mBEEF run on HgTeCl (No. 2), free-standing 2D crystal, 2-layer slab finished: direction-averaged hole mass mh (harmonic mean) = 0.276 m_0
r2SCAN meta-GGA run on Sr2Ni2Sn2N(010) surface (No. 12), 10.4 Å slab finished: avg. NN distance rNN = 2.219 Å, geometric slab thickness excluding atomic radii = 8.542 Å, shortest interatomic distance d_min = 1.699 Å
DFT-LDA run on Sc5Cu4Al(101) surface (No. 123), 12.6 Å slab (remark: doubtful: it includes the strain energy of another functional's geometry) finished: surface energy σ = 1.83 J/m2
DFT (PBEsol) run on Ta3Ni2 (No. 139) finished: C33 = 283.4 GPa, C44 = 100.9 GPa, νH = 0.373
mBEEF run on Pt8In (No. 139) finished: average DOS within approximately ±0.2 eV of the Fermi level = 0.947 states/eV per atom
DFT (PBEsol) run on Nb11ReAl4 (No. 1), dopant pair: middle finished: average DOS within approximately ±0.4 eV of the Fermi level = 1.104 states/eV per atom, pair interaction energy (negative = attractive) = -0.009 eV
mBEEF run on Ta2NbW5Ge2Si14 (No. 99), pair in the far arrangement finished: average DOS within approximately ±0.4 eV of the Fermi level = 0.227 states/eV per atom
r2SCAN meta-GGA run on Fe2Pt2Ni5(001) surface (No. 12), 18.7 Å slab finished: work function φ = 5.06 eV
r2SCAN+SOC run on ZrSnTe4(110) surface (No. 74), 8.4 Å slab (remark: doubtful: it includes the strain energy of another functional's geometry) finished: surface energy σ = 0.22 J/m2
HSE06 hybrid DFT run on SnGe3SeTe3 (No. 8), Bi_{Ge} (site 3 of 3), substituted fraction x = 1/18 (remark: doubtful) finished: substitution energy E_sub = 0.37 eV
HSE06 hybrid DFT run on YMnNiGe2(100) surface (No. 119), 6.0 Å slab finished: calculated electronic band gap = 0.00 eV
rVV10 run on γ-InSe (R3m), Cu substituting for Se (site 1 of 2), 1 in 14 finished: substitution energy E_sub = 2.77 eV
r2SCAN+SOC run on Zr2Ti3Si4(010) surface (No. 14), 6.8 Å slab finished: average DOS within approximately ±0.2 eV of the Fermi level = 0.807 states/eV per atom
HSE06 hybrid DFT run on MgHg3SeTe3(11-20) surface (No. 160), 4.5 Å slab finished: IP = 5.75 eV
DFT (PBEsol) run on Ca2Ni4ZnP3 (C222), Se substituting for P (5-fold site), 1 in 9 finished: substitution energy E_sub = 0.29 eV
HSE06 hybrid DFT run on MgCd4S3Se2 (No. 160) finished: calculated minimum direct band gap = 1.740 eV
PET-OMat-S (machine-learned potential) run on CrFeCo2 (No. 12) finished: formation enthalpy = 0.04 eV/atom
DFT-LDA run on Ti2CrRh (No. 123) finished: formation enthalpy = -0.49 eV/atom
r2SCAN-L run on SrCuAs (No. 187) (remark: doubtful: it includes the strain energy of another functional's geometry) finished: formation enthalpy = -0.87 eV/atom
r2SCAN meta-GGA run on Hf4MoC3N2 (No. 166), neutral V_{C} (next to 6 Hf), 30-atom supercell finished: average DOS within approximately ±0.4 eV of the Fermi level = 0.293 states/eV per atom
DFT (PBEsol) run on ordered In0.625Ga0.375P (No. 8), Se_{P} (site 5 of 8), substituted fraction x = 1/24 (remark: doubtful) finished: substitution energy E_sub = 0.09 eV
r2SCAN meta-GGA run on Na2CN2 (C2/m), (010) surface, 9.9 Å film finished: IP = 4.59 eV
HSE06 hybrid DFT run on Ca2YAu3 (No. 65) (remark: doubtful: it includes the strain energy of another functional's geometry) finished: formation enthalpy = -0.78 eV/atom
r2SCAN meta-GGA run on RbGaPH (P3m1), Cs substituting for Rb, 1 in 9 finished: calculated largest Eg near the Fermi energy = 2.078 eV, calculated energy of the lowest unoccupied state relative to the highest occupied state = 2.078 eV